HfO2/SiO2 (IL)/Si(001), O atom (bonded to 1 Si at 1.59 Å and 2 Hf at 2.08 to 2.30 Å; 5.9 Å from the defect's centre; 0.1 Å into the amorphous HfO2 from the SiO2/HfO2 interface nearest the channel's upper face) at an O vacancy (charge +2; 0.9 Å into the amorphous SiO2 from the SiO2/HfO2 interface nearest the channel's upper face) in a stack by HSE06 (remark: one small model of the interface; includes a wider rearrangement of the stack; atoms move off their sites; a lower structure may be missing) => q_O (IAO, ground state) -0.86 e
amorphous HfO2/amorphous Al2O3 heterostructure, O atom (bonded to 3 Al at 1.76 to 1.83 Å; 2.5 Å from the defect's centre; 3.8 Å into the amorphous Al2O3 from the other interface) at an O vacancy (charge +2; 5.1 Å into the amorphous Al2O3 from the interface) in a stack by HSE06 (remark: one small model of the interface; includes a wider rearrangement of the stack) => q_O (IAO, ground state) -0.91 e
orthorhombic Hf0.5Zr0.5O2(100) on amorphous SiO2, O atom (bonded to 2 Hf at 2.05 to 2.59 Å and 2 Zr at 2.08 to 2.12 Å; 2.8 Å from the defect's centre; 2.9 Å into the orthorhombic Hf0.5Zr0.5O2 from the interface) at an O vacancy (charge 0; 4.5 Å into the orthorhombic Hf0.5Zr0.5O2 from the interface) in a stack by HSE06 (remark: one small model of the interface; the alloy is an ordered stand-in) => q_O (IAO, ground state) -0.77 e
a-HfO2-coated WSe2 monolayer, O atom (bonded to 3 Hf at 1.98 to 2.18 Å; 5.1 Å from the defect's centre; 3.3 Å into the amorphous HfO2 from the interface) at a Se vacancy with added 2 F (charge -1; spin moment 1 μB; 1.3 Å into the monolayer WSe2 from the interface) in a stack by HSE06 on HSE06+D3(BJ) geometries (remark: one small model of the interface) => q_O (IAO, ground state) -0.78 e
amorphous Al2O3/amorphous InGa3Zn2O8 heterostructure, O atom (bonded to 4 Al at 1.94 to 2.17 Å; 2.7 Å from the defect's centre; 2.0 Å into the amorphous Al2O3 from the interface) at an O vacancy (charge +2; 1.9 Å into the amorphous Al2O3 from the interface) in a stack by HSE06 (remark: one small model of the interface) => q_O (IAO, ground state) -0.86 e
Al2O3 on As-terminated In0.5Ga0.5As(001), O atom (bonded to 3 Al at 1.84 to 1.89 Å; 2.5 Å from the defect's centre; 3.4 Å into the amorphous Al2O3 from the interface) at an O vacancy (charge 0; 1.0 Å into the amorphous Al2O3 from the interface) in a stack by HSE06 (remark: one small model of the interface; the alloy is an ordered stand-in; includes a wider rearrangement of the stack) => q_O (IAO, ground state) -0.88 e
a-HfO2-coated MoS2 monolayer, O atom (bonded to 5 Hf at 2.13 to 2.79 Å; 2.3 Å from the defect's centre; 6.1 Å into the amorphous HfO2 from the other interface) at an O vacancy (charge +2; 6.1 Å into the amorphous HfO2 from the interface) in a stack by HSE06 on HSE06+D3(BJ) geometries (remark: one small model of the interface; includes a wider rearrangement of the stack) => q_O (IAO, ground state) -0.83 e
SiO2 on (001) silicon (model 3), O atom (bonded to 2 Si at 1.61 to 1.62 Å with an angle of 156°; 4.1 Å from the defect's centre; 0.3 Å into the amorphous SiO2 from the interface) at a Si vacancy with added 3 H (charge +1; 3.3 Å into the Si from the interface) in a stack by HSE06 (remark: one small model of the interface) => q_O (IAO, ground state) -0.91 e
Al2O3 film on the Al0.25Ga0.75N(0001) substrate, O atom (bonded to 3 Al at 1.75 to 1.89 Å; 1.9 Å from the defect's centre; 3.0 Å into the amorphous Al2O3 from the interface at the Ga face (0001) of Al0.25Ga0.75N) at an O vacancy (charge +2; 2.7 Å into the amorphous Al2O3 from the interface at the Ga face (0001) of Al0.25Ga0.75N) in a stack by HSE06 (remark: one small model of the interface; the glass has partly ordered) => q_O (IAO, ground state) -0.89 e
amorphous InGaZnO4 capped with amorphous SiO2 (model no. 2), O atom (bonded to 1 N at 1.45 Å, 1 Ga at 1.97 Å and 1 In at 2.13 Å; bonded to the added N; 1.6 Å into the amorphous InGaZnO4 from the interface) at an O vacancy with added N (charge +1; 2.2 Å into the amorphous InGaZnO4 from the interface) in a stack by HSE06 (remark: one small model of the interface; includes a wider rearrangement of the stack; atoms move off their sites) => q_O (IAO, ground state) -0.54 e
heterostructure of SiO2 on 4H-SiC with (1-100) substrate orientation, O atom (bonded to 2 Si at 1.61 to 1.62 Å with an angle of 146°; 5.2 Å from the defect's centre; 6.0 Å into the amorphous SiO2 from the other interface) at an O vacancy (charge 0; 4.6 Å into the amorphous SiO2 from the interface) in a stack by HSE06 (remark: one small model of the interface) => q_O (IAO, ground state) -0.93 e
a-HfO2-coated WS2 monolayer, O atom (bonded to 4 Hf at 2.09 to 2.69 Å; 2.7 Å from the defect's centre; 3.4 Å into the amorphous HfO2 from the interface) at an O dangling bond (backed by one Hf) (charge -1; 2.0 Å into the amorphous HfO2 from the interface) in a stack by HSE06 on HSE06+D3(BJ) geometries (remark: one small model of the interface) => q_O (IAO, ground state) -0.80 e